Calculated properties

Within DFT-PBEsol, an atomically thin sheet of Hf3Se2S4 is found to have a ⟨dNN⟩ of 2.552 angstrom, a distance between the outermost atomic planes of 3.229 angstrom, an a-axis lattice constant of 6.284 angstrom, a lattice constant b of 10.88 angstrom, a mean nearest-neighbour (NN) distance of selenium for a coordination number of 3 of 2.660 angstrom and a mean nearest-neighbour (NN) distance of sulfur for a coordination number of 3 of 2.524 angstrom.
The (0001) surface of rhombohedral Sb (R-3m) (14.7 Å film) was studied in DFT-r2SCAN, where its ⟨dNN⟩ equals 2.929 angstrom, its film thickness (nucleus to nucleus) equals 13.13 angstrom and its shortest nearest-neighbor distance equals 2.927 angstrom.
The (11-20) surface of rhombohedral TiTa2NbC4 (R3m) (film 4.7 angstroms in thickness) was studied in DFT-PBE, where its ⟨dNN⟩ equals 2.153 angstrom, its film thickness (nucleus to nucleus) equals 3.236 angstrom and its shortest nearest-neighbor distance equals 2.091 angstrom.
The (100) surface of monoclinic Mn2AlAs (P21) (film 9.4 angstroms in thickness) was studied in DFT-PBE, where its ⟨dNN⟩ equals 2.427 angstrom, its film thickness (nucleus to nucleus) equals 8.706 angstrom and its shortest nearest-neighbor distance equals 2.354 angstrom.
Within DFT-PBE, the (100) surface of Li3In (I4/mmm) (8.4 Å film) is found to have a ⟨dNN⟩ of 2.867 angstrom, a film thickness (nucleus to nucleus) of 6.388 angstrom and a shortest nearest-neighbor distance of 2.857 angstrom.
The (10-10) surface of rhombohedral Zr2BC (R-3m) (film 3.9 angstroms in thickness) was studied in DFT-PBE, where its ⟨dNN⟩ equals 2.280 angstrom, its film thickness (nucleus to nucleus) equals 2.844 angstrom and its shortest nearest-neighbor distance equals 2.137 angstrom.
Within DFT-PBE, the (100) surface of PbSi2C3 (Imm2) (9.8 Å film) is found to have a ⟨dNN⟩ of 1.918 angstrom, a film thickness (nucleus to nucleus) of 8.424 angstrom and a shortest nearest-neighbor distance of 1.787 angstrom.
Within rev-vdW-DF2, an atomically thin sheet of trigonal InAlSeTe (P3m1) (1 ML) is found to have a ⟨dNN⟩ of 2.678 angstrom, a distance between the outermost atomic planes of 5.266 angstrom and an a-axis lattice constant of 4.063 angstrom.